RPBE//r2SCAN+rVV10 predicts that ZrN (100) surface, bare before adsorption, with 14.3 × 10¹⁴ S atoms/cm² adsorbed (A = 0.84 nm² per surface cell) (remark: a rebuilt layer, which a real surface needn't reach; its electronic state is in doubt; the slab may be too thin) has a work function of 4.75 eV and a change in work function from the unmodified surface of 2.62 eV.

one-shot HSE06 on r2SCAN+rVV10 orbitals and geometries gives a free-standing (010) film of 6 cation layers cut from polar orthorhombic (Pca21) HfO2 (polar axis c, with 1 × (O replaced by 2 F) on each face per 26 Å² cell) (remark: not checked against measurements; the bare film is only metastable) an energy change from the bare film (per O replaced by 2 F, taking up HF and giving off H2O, negative if favorable) of -2.513 eV and a change in ionisation energy from the bare film (from the bulk band edge, mean of both faces) of 1.23 eV.

LAK on r2SCAN geometries gives an O atom (bonded to 3 Ga at 1.85 to 1.89 Å) (the higher in coupling of 2 such) in amorphous Ga$_2$O$_3$ (defect-free, melt-quenched sample 7) (remark: such values missed their lab check; a learned potential made the glass) a quadrupole coupling C_Q of ¹⁷O of 5.33 MHz.

DFT-PBEsol predicts that the band of the antisymmetric Si-H stretch of SiH2 bonded to Cl and Si (one mode per cell) at the reacting site after the step SiH2Cl2(g) → SiH2Cl* + Cl* (at two neighbouring top atoms (bare Si and bare Si)) on otherwise H-covered Si(111) (1.2 nm² cell) (remark: not checked against measurements; the product may have lower forms; rough, from few k-points) has an infrared intensity (per cell, summed over both in-plane directions) of 94 km/mol.